DFT results

Task: estimate the r2SCAN+D3(BJ)+SOC result for intermetallic Zn3Al4Ga (R-3m).
Answer: near-Fermi-level density of states (DOS, window half-width ≈ 0.2 eV) 0.330 states/eV per atom

Task: estimate the PBEsol result for intermetallic Ta2Nb7 (C2/m) (under an applied pressure of 2 GPa).
Answer: near-Fermi-level density of states (DOS, window half-width ≈ 0.2 eV) 1.398 states/eV per atom

Q: What does r2SCAN give for the thallium potassium indium oxide TlKIn2O2 (Cm) (under an applied pressure of 6 GPa)?
A: The near-Fermi-level density of states (DOS, window half-width ≈ 0.2 eV) is 0.083 states/eV per atom.

Q: What does LDA give for the titanium molybdenum tantalum silicide TiMo2TaSi4 (Pmm2) (+2.4% biaxial (100) strain at constant perpendicular cell length) (remark: doubtful)?
A: The near-Fermi-level density of states (DOS, window half-width ≈ 0.2 eV) is 0.479 states/eV per atom.

Q: What does v2-sregTM give for intermetallic NbPtIn (P-62m)?
A: The near-Fermi-level density of states (DOS, window half-width ≈ 0.2 eV) is 0.797 states/eV per atom.

Q: What does optPBE-vdW give for VPt2TeSe5 (Cm) (remark: doubtful: it relaxed to a cell whose proportions differ from the given one's by over 8%)?
A: The near-Fermi-level density of states (DOS, window half-width ≈ 0.2 eV) is 0.265 states/eV per atom, the spin polarization near the Fermi level is -6.96 % and the maximum local spin moment is 1.038 Bohr magnetons.

Task: estimate the r2SCAN+D3(BJ) result for gold (Au) (-2.4% [110] uniaxial strain).
Answer: near-Fermi-level density of states (DOS, window half-width ≈ 0.2 eV) 0.265 states/eV per atom and avg. Fermi velocity vF 14.44 10⁵ m/s

Task: estimate the optPBE-vdW result for intermetallic Ni3AgPb2Bi (Cm).
Answer: near-Fermi-level density of states (DOS, window half-width ≈ 0.2 eV) 0.599 states/eV per atom

Q: What does r2SCAN give for the scandium copper carbide Sc2CuC2 (C2/m) (-1% [001] uniaxial strain)?
A: The near-Fermi-level density of states (DOS, window half-width ≈ 0.2 eV) is 0.350 states/eV per atom, the strain energy Es is 0.427 meV per atom and the uniaxial stress (tension positive) is -0.912 GPa.

Task: estimate the LDA result for PdGeSe4 (P2/m) (+3% biaxial strain in the (100) plane, other dimensions held).
Answer: near-Fermi-level density of states (DOS, window half-width ≈ 0.2 eV) 0.240 states/eV per atom

Task: estimate the LDA result for PtCo2 (Fd-3m).
Answer: near-Fermi-level density of states (DOS, window half-width ≈ 0.2 eV) 1.449 states/eV per atom, spin polarization near the Fermi level -81.55 % and maximum local spin moment 1.743 Bohr magnetons

Q: What does r2SCAN+rVV10 give for BS (P63/mmc)?
A: The near-Fermi-level density of states (DOS, window half-width ≈ 0.2 eV) is 0.171 states/eV per atom, the avg. Fermi velocity vF is 11.13 10⁵ m/s and the total energy with respect to the R-3m structure is 1406 meV per atom.

Task: estimate the BLYP result for intermetallic Mn4PdNi (Amm2).
Answer: near-Fermi-level density of states (DOS, window half-width ≈ 0.2 eV) 1.163 states/eV per atom

Q: What does PBEsol give for La2InO2 (I4/mmm) (+1.6% biaxial strain in the (001) plane) (remark: doubtful: the average over energy may be far from the value at the Fermi level itself, and can even change the other way)?
A: The near-Fermi-level density of states (DOS, window half-width ≈ 0.2 eV) is 0.955 states/eV per atom.

Task: estimate the r2SCAN result for the cadmium molybdenum nitride CdMoN2 (P6_3mc) (-0.5% [0001] uniaxial strain).
Answer: near-Fermi-level density of states (DOS, window half-width ≈ 0.2 eV) 0.137 states/eV per atom, strain energy Es 0.376 meV per atom and uniaxial stress (tension positive) -2.011 GPa

Q: What does HSEsol give for IrCuAl2 (Cmme) (-0.8% uniaxial strain along [010])?
A: The near-Fermi-level density of states (DOS, window half-width ≈ 0.2 eV) is 0.050 states/eV per atom, the strain energy Es is 0.883 meV per atom and the uniaxial stress (tension positive) is -2.682 GPa.

Q: What does SCAN+rVV10 give for Pt2Si (I4/mmm) (+3.6% biaxial strain in the (100) plane)?
A: The near-Fermi-level density of states (DOS, window half-width ≈ 0.2 eV) is 0.244 states/eV per atom, the avg. Fermi velocity vF is 11.49 10⁵ m/s, the strain energy Es is 28.01 meV per atom and the mean in-plane stress σ∥ (positive = tensile) is 7.597 GPa.

Q: What does TM give for the magnesium yttrium sulfide MgY2S3 (P-3m1)?
A: The near-Fermi-level density of states (DOS, window half-width ≈ 0.2 eV) is 0.275 states/eV per atom.

Q: What does GW (G₀W₀@PBEsol) give for the hafnium telluride HfTe (P4/nmm) (+3.6% (001) biaxial strain)?
A: The near-Fermi-level density of states (DOS, window half-width ≈ 0.2 eV) is 0.610 states/eV per atom and the avg. Fermi velocity vF is 3.304 10⁵ m/s.

Q: What does AM05 give for intermetallic BaNi3 (R-3m)?
A: The near-Fermi-level density of states (DOS, window half-width ≈ 0.2 eV) is 1.030 states/eV per atom and the avg. Fermi velocity vF is 2.515 10⁵ m/s.

Q: What does MS-PBEl give for In5PAs4 (R-3m) (remark: doubtful)?
A: The near-Fermi-level density of states (DOS, window half-width ≈ 0.2 eV) is 0.495 states/eV per atom.

Task: estimate the PBEsol result for the niobium vanadium chromium nitride NbV2CrN4 (Cmmm).
Answer: near-Fermi-level density of states (DOS, window half-width ≈ 0.2 eV) 0.815 states/eV per atom, spin polarization near the Fermi level 6.25 % and maximum local spin moment 1.872 Bohr magnetons

Q: What does r2SCAN give for ordered Lu2Si0.5Ge0.5S (Cmmm)?
A: The near-Fermi-level density of states (DOS, window half-width ≈ 0.2 eV) is 0.157 states/eV per atom.

Q: What does WC give for intermetallic WMo2Pt2 (I4mm)?
A: The near-Fermi-level density of states (DOS, window half-width ≈ 0.2 eV) is 0.574 states/eV per atom.